Computed values

| Crystal | Space group | System | Functional | Average DOS within approximately ±0.4 eV of the Fermi level [states/eV per atom] | net μ_spin per cell [Bohr magnetons] | Largest atomic spin magnetic moment [Bohr magnetons] |
|---|---|---|---|---|---|---|
| MnCoGa₂ | I4/mmm, #139 | Cd_Ga center, site fraction 1/16 | PBEsol | 0.698 | 0.001 | 2.717 |